[transition-state theory on RPBE//r2SCAN+rVV10] otherwise H-covered Si(001) with a (2×1) reconstruction, reaction Si2H6(g) → Si2H5* + H* (dissociative adsorption) at the two atoms of one dimer (bare Si and bare Si), 2.36 nm² simulation cell (remark: r2SCAN+rVV10 missed its lab check on barriers): log10 of the rate of crossing the barrier in s⁻¹ (from the gas at 1 Torr, per free site, 400 °C) = -1.3, log10 of the rate of crossing the barrier in s⁻¹ (from the gas at 1 Torr, per free site, 600 °C) = -0.6, log10 of the rate of crossing the barrier in s⁻¹ (from the gas at 1 Torr, per free site, 800 °C) = -0.1, log10 of the rate of crossing the barrier in s⁻¹ (from the gas at 1 Torr, per free site, 1000 °C) = 0.2